{"compound": "thallium monoselenide", "space_group": "I4/mcm", "system": "S on the Se site, 1/16 substitution", "method": "DFT (LDA)", "lattice constant a [Å]": 7.816, "unit cell dimension c [Å]": 6.880, "average nearest-neighbor distance at the 2-coordinate dopant site [Å]": 2.568, "per-atom volume change ΔV/V0 [%]": -0.445}
{"compound": "NiPtSi₂", "space_group": "Pmn2₁", "system": "Pd on the Ni site, 1/8 substitution", "method": "DFT-PBE", "lattice constant a [Å]": 3.530, "b-axis lattice constant [Å]": 5.425, "unit cell dimension c [Å]": 5.871, "average nearest-neighbor distance at the 10-coordinate dopant site [Å]": 2.667, "per-atom volume change ΔV/V0 [%]": 1.231}
{"compound": "CO₄Si", "space_group": "C222₁", "method": "DFT-PBE", "lattice constant a [Å]": 6.342, "b-axis lattice constant [Å]": 6.345, "unit cell dimension c [Å]": 6.313}
{"compound": "Al₂As₅GaIn₂", "space_group": "Cm", "method": "DFT-PBE", "lattice constant a [Å]": 7.240, "b-axis lattice constant [Å]": 4.182, "unit cell dimension c [Å]": 17.26}
{"compound": "N₂O₃Ti₃", "space_group": "Cm", "system": "Nb on the Ti site (site 5 of 6), 16.7% Nb doping", "method": "DFT (r2SCAN)", "lattice constant a [Å]": 9.684, "b-axis lattice constant [Å]": 3.886, "unit cell dimension c [Å]": 9.935, "average nearest-neighbor distance at the 6-coordinate dopant site [Å]": 2.040, "per-atom volume change ΔV/V0 [%]": 2.151}
{"compound": "ordered Si₀.₅Ge₀.₃₇₅Sn₀.₁₂₅", "space_group": "P3m1", "method": "DFT-PBEsol", "lattice constant a [Å]": 3.976, "unit cell dimension c [Å]": 13.22}
{"compound": "SnTe₄Ti", "space_group": "P3m1", "system": "vanadium on the Ti site, 1/4 substitution", "method": "PBE+D3(BJ)", "lattice constant a [Å]": 3.918, "unit cell dimension c [Å]": 12.77, "average nearest-neighbor distance at the 6-coordinate dopant site [Å]": 2.761, "per-atom volume change ΔV/V0 [%]": -0.746}
{"compound": "Sc4InN5", "space_group": "R-3m", "system": "O substituting for N (site 3 of 3), 20% O", "method": "DFT-PBE", "lattice constant a [Å]": 3.219, "unit cell dimension c [Å]": 39.24, "average nearest-neighbor distance at the 6-coordinate dopant site [Å]": 2.297, "per-atom volume change ΔV/V0 [%]": -0.510}
{"compound": "Al₂GaN₃", "space_group": "P6₃mc", "system": "C on the N site (next to 1 Al and 3 Ga), 4.17% C doping", "method": "DFT-PBE", "lattice constant a [Å]": 3.159, "unit cell dimension c [Å]": 15.40, "average nearest-neighbor distance at the 4-coordinate dopant site [Å]": 1.968, "per-atom volume change ΔV/V0 [%]": 0.549}
{"compound": "TiNb3Li4", "space_group": "R-3m", "system": "Cu substituting for Li (site 1 of 2), under -1% of biaxial strain in the (111) plane, 1 in 16", "method": "DFT-PBEsol", "lattice constant a [Å]": 8.666, "unit cell dimension c [Å]": 5.384, "average nearest-neighbor distance at the 8-coordinate dopant site [Å]": 2.678, "per-atom volume change ΔV/V0 [%]": -0.262}
{"compound": "BaClGe₂Hf", "space_group": "Cc", "system": "Sn on the Ge site (4-fold site), 25% Sn doping", "method": "DFT-PBEsol", "remark": "doubtful", "lattice constant a [Å]": 16.29}
{"compound": "PtSeTe", "space_group": "P3̄m1", "method": "r2SCAN+D3(BJ)", "lattice constant a [Å]": 3.904, "unit cell dimension c [Å]": 10.22, "mass per unit volume [g cm⁻³]": 9.886, "average nearest-neighbour interatomic distance [Å]": 2.613, "average distance between Se and its 3 nearest neighbours [Å]": 2.560}